Simulation summary

YZrHCl [R3m, #160] by PET-MAD-S 1.6 (machine-learned potential) → elastic constant C44 37.23 GPa, ν (Hill average) 0.263, v_L (polycrystal) 4.983 km s⁻¹, isotropic aggregate V_S 2.825 km s⁻¹, Debye temperature from elastic wave velocities 347.6 K
LaAu2GaSi [P4/nmm, #129] by PET-MAD-S 1.6 (machine-learned potential) → elastic constant C44 55.56 GPa, ν (Hill average) 0.315, v_L (polycrystal) 3.909 km s⁻¹, isotropic aggregate V_S 2.033 km s⁻¹, Debye temperature from elastic wave velocities 249.6 K
Ti5Zn2Al [I4/mmm, #139] by PET-MAD-S 1.6 (machine-learned potential) → elastic constant C44 82.51 GPa, ν (Hill average) 0.282, v_L (polycrystal) 5.886 km s⁻¹, isotropic aggregate V_S 3.242 km s⁻¹, Debye temperature from elastic wave velocities 427.4 K
HfTiNiSi2 [I-4m2, #119] by GGA-PBEsol → elastic constant C44 45.18 GPa, ν (Hill average) 0.360, v_L (polycrystal) 5.423 km s⁻¹, isotropic aggregate V_S 2.536 km s⁻¹, Debye temperature from elastic wave velocities 344.8 K
VTe2H [R3m, #160] by PET-OMat-S+D3(BJ) (machine-learned potential) → elastic constant C44 23.01 GPa, ν (Hill average) 0.251
Ti2PtAl3 [P63/mmc, #194] by PET-OMat-S (machine-learned potential) → elastic constant C44 87.36 GPa, largest normal-mode wavenumber at the simulation cell's Brillouin-zone center 520.4 cm^-1, ν (Hill average) 0.241, v_L (polycrystal) 6.187 km s⁻¹, isotropic aggregate V_S 3.616 km s⁻¹, Debye temperature from elastic wave velocities 475.4 K
Mn3SiGe [R-3m, #166] by PET-OMat-S (machine-learned potential) → elastic constant C44 67.86 GPa, largest normal-mode wavenumber at the simulation cell's Brillouin-zone center 374.9 cm^-1, alloy formation enthalpy from the R-3m parent compounds Mn3Ge2 and Mn3Si2 -9.423 meV atom⁻¹, ν (Hill average) 0.258, v_L (polycrystal) 6.001 km s⁻¹, isotropic aggregate V_S 3.426 km s⁻¹
TiRh8 [I4/mmm, #139] by PET-OMAD-S (machine-learned potential) → elastic constant C44 189.3 GPa, ν (Hill average) 0.253, v_L (polycrystal) 6.265 km s⁻¹, isotropic aggregate V_S 3.604 km s⁻¹, Debye temperature from elastic wave velocities 499.3 K
CoNi2Al2 [R-3m, #166] by EAM (force field) → elastic constant C44 73.01 GPa, ν (Hill average) 0.333, v_L (polycrystal) 6.085 km s⁻¹, isotropic aggregate V_S 3.046 km s⁻¹, Debye temperature from elastic wave velocities 443.1 K
YZrB4 [P6/mmm, #191] by PET-MAD-S 1.6 (machine-learned potential) → elastic constant C44 167.5 GPa, ν (Hill average) 0.113, v_L (polycrystal) 8.072 km s⁻¹, isotropic aggregate V_S 5.332 km s⁻¹, Debye temperature from elastic wave velocities 776.5 K
SrRhGe3 [I4mm, #107] by PET-OMat-S (machine-learned potential) → elastic constant C44 32.27 GPa, ν (Hill average) 0.342, v_L (polycrystal) 4.170 km s⁻¹, isotropic aggregate V_S 2.043 km s⁻¹, Debye temperature from elastic wave velocities 249.0 K
PdCo2Ge2 [P4/mbm, #127] by PET-OMat-S (machine-learned potential) → elastic constant C44 49.15 GPa, ν (Hill average) 0.334, v_L (polycrystal) 5.210 km s⁻¹, isotropic aggregate V_S 2.599 km s⁻¹, Debye temperature from elastic wave velocities 368.2 K
CaRh2GeP [I4mm, #107] by SevenNet-0 (machine-learned potential) → elastic constant C44 19.99 GPa, ν (Hill average) 0.390, v_L (polycrystal) 4.573 km s⁻¹, isotropic aggregate V_S 1.944 km s⁻¹, Debye temperature from elastic wave velocities 252.7 K
Ga3Al2P2Sb3 [R3m, #160] by PET-OMat-S (machine-learned potential) → elastic constant C44 28.30 GPa, ν (Hill average) 0.256, Vickers hardness (empirical model) 4.783 GPa, v_L (polycrystal) 4.698 km s⁻¹, isotropic aggregate V_S 2.692 km s⁻¹, Debye temperature from elastic wave velocities 299.7 K
InAl3N2As2 [P3m1, #156] by PET-OMat-S (machine-learned potential) → elastic constant C44 39.57 GPa, ν (Hill average) 0.310, Vickers hardness (empirical model) 5.829 GPa, v_L (polycrystal) 5.703 km s⁻¹, isotropic aggregate V_S 2.993 km s⁻¹, Debye temperature from elastic wave velocities 380.3 K
Cd2HgSSe2 [I-4m2, #119] by PET-MAD-S 1.6 (machine-learned potential) → elastic constant C44 22.50 GPa, ν (Hill average) 0.369, v_L (polycrystal) 3.421 km s⁻¹, isotropic aggregate V_S 1.558 km s⁻¹, Debye temperature from elastic wave velocities 172.3 K